Calculated properties

θ-alumina, substitutional hafnium on the aluminum site paired with substitutional hafnium on the aluminum site, spin-1/2 complex with charge +1 and roughly Cs symmetry, on one Al site with 6 bonds to O averaging 1.93 Å and another with 6 averaging 1.93 Å by HSE06 => total spin population on the Al atoms 0.03 electrons, total spin population on the Hf atoms 0.69 electrons, total spin population on the O atoms 0.28 electrons
wurtzite aluminum nitride (space group P6$_{3}$mc), substitutional hafnium on the aluminum site paired with substitutional scandium on the aluminum site, defect charge -1, total spin 1, approximate point group Cs by DD-PBE0 on HSE06 geometries => total spin population on the Al atoms 0.34 electrons, total spin population on the Hf atoms 0.65 electrons, total spin population on the N atoms 0.46 electrons, total spin population on the Sc atoms 0.55 electrons